ZrI3 in Pmmn / r²SCAN+rVV10 / E_f -1.1 eV atom⁻¹ [experiment: ZrI3 (phase not stated): formation enthalpy = -397.48 kJ/mol, or -1.0299 eV/atom (298 K)]
ScInSe2 (scandium indium selenide) in R-3m, No. 166, temperature: 600, bands: hse06, doping: 21 / r²SCAN's bands fitted to HSE06's (with spin-orbit coupling) / signed HSE06+SOC energy gap of the underlying bands (negative = overlap) 0.51 eV
Tl2SiF6 in Fm-3m / r²SCAN+rVV10 / volume 16 Å³ per atom
Zr4N3 (zirconium nitride) in I4/mmm, No. 139, (001) facet / r2SCAN meta-GGA / surface energy σ 1.7 J m⁻²
MnFeGe2 in P21, (10-1) surface / r2SCAN meta-GGA / surface energy σ 1.0 J m⁻²
Bi2MnFeO6 (bismuth manganese iron oxide) in P1, No. 1, (110) facet / r2SCAN meta-GGA (remark: may be polar) / surface energy σ 0.6 J m⁻²
AlGeBO5 in Pnnm, temperature: 300 / r2SCAN meta-GGA / lattice thermal conductivity along the c axis at 300 K (BTE, r2SCAN) 23.11 W/m·K
CaWB4 (calcium tungsten boride) in Pbam, No. 55 / r2SCAN meta-GGA / E_f -0.4 eV atom⁻¹
GaO(NO3) in Pca21, No. 29 / r²SCAN+rVV10 / calculated density 3.55 g/cc / energy relative to the most stable decomposition products 53 meV/atom / cohesive energy of the solid 4.17 eV atom⁻¹
Ba6Hf5TiO18 (barium hafnium titanium oxide) in Cmmm, No. 65 / r2SCAN meta-GGA / calculated density 7.96 g/cc / energy relative to the most stable decomposition products 6 meV/atom / cohesive energy of the solid 6.94 eV atom⁻¹
Y2NiBeSi2 (yttrium nickel beryllium silicide) in Pmm2, No. 25, spin-orbit: if heavy / r²SCAN with the coupling to phonons / electronic heat capacity coefficient calculated with r2SCAN, after any correction for spin-orbit interaction 9.06 mJ/(mol K²)
NaCaDyZn3O6 in P212121 / r2SCAN meta-GGA / calculated density 6.13 g/cc
Lu-Pt-Ga compound LuPt2Ga2 in P-3m1, No. 164, (0001) facet / r2SCAN meta-GGA / work function Φ 4.8 eV
ScSbS3 in P21/m, No. 11, temperature: 300 / Boltzmann equation in PET-MAD, on a structure that the potential relaxed and DFT didn't / relative coherence contribution to the lattice thermal conductivity at 300 K (BTE, machine-learned potential) 4.86 % / Γ_4ph/Γ_total of heat-carrying modes (300 K, BTE, ML potential) 7.8 % / MFP below which phonons contribute 50% of κ_lat at 300 K (ML potential, BTE) 13.5 nm / lattice contribution to the a-axis thermal conductivity at 300 K (MLFF + BTE) 1.63 W/m·K / MLIP-based phonon thermal conductivity in the b direction at 300 K from Boltzmann transport theory 6.58 W/m·K / c-axis lattice thermal conductivity at 300 K from the Boltzmann transport equation with a machine-learned potential 0.97 W/m·K
Ta4InSnB4 in P-6m2 / r²SCAN, with independent particles / film extinction coefficient at 193 nm 2.35 / refractive index n of the film at 193 nm 1.86 / thickness for OD 3 at 193 nm 45 nm
Sc4GaGe3O4 in P-4m2, No. 115 / r2SCAN meta-GGA / calculated density 4.69 g/cc / energy relative to the most stable decomposition products 99 meV/atom / cohesive energy of the solid 5.75 eV atom⁻¹ / DOS at EF 0.26 per eV per atom